{"formula": "PH₃ on the (001) face of Al/Cu-terminated η2-CuAl in the b < c < a setting", "xc": "detailed balance with unit sticking on r2SCAN+rVV10//rev-vdW-DF2", "remark": "the same calculation in rev-vdW-DF2 missed its lab check on binding energies", "log10 of the desorption rate constant in s⁻¹ (200 °C)": 8.0, "log10 of the desorption rate constant in s⁻¹ (300 °C)": 9.1, "log10 of the desorption rate constant in s⁻¹ (400 °C)": 9.9}
{"formula": "zincblende gallium(III) phosphide", "sg": "F4̄3m", "case": "H-Zn pair (Hᵢ–Zn_Ga), charge -1, spin 1/2, about Cs symmetry, nucleus: P with 4 Ga at 2.36 to 2.38 Å, 2.38 Å from the atom with the most spin, mean of 2 alike", "xc": "DD-PBE0 on HSE06 geometries", "remark": "this charge is never the stable one", "net spin on the atom (in its Voronoi cell) [electrons]": 0.037}
{"formula": "zincblende aluminum arsenide", "case": "substitutional vanadium on the Al site, net spin 2 μB at charge 0 and 3 μB at charge -1", "xc": "DD-r2SCAN", "remark": "from an extrapolated curve; such barriers missed their lab check, and real ones can be far lower", "classical capture barrier from the configuration-coordinate curves (electron capture at charge 0) [eV]": 0.21}
{"formula": "non-crystalline Ga₂O₃", "case": "Ga atom (neighbours O at 1.81, 1.84, 1.85 and 1.87 Å; nearest metal Ga at 3.02 Å; 3.94 Å from the defect) at an O vacancy (charge +2; the missing O was bonded to 3 Ga; nearest metals Ga at 2.4 Å, Ga at 2.5 Å, Ga at 2.7 Å, Ga at 3.1 Å and Ga at 3.7 Å)", "xc": "LAK ΔSCF on r2SCAN geometries", "remark": "not checked against measurements; a learned potential made the glass; includes a lasting rearrangement of the glass; without the cell's charged background, about 0.2 eV higher per unit of positive charge", "core-level Ga 2p binding-energy shift (relative to its element's mean in the defect-free film) [eV]": -0.38}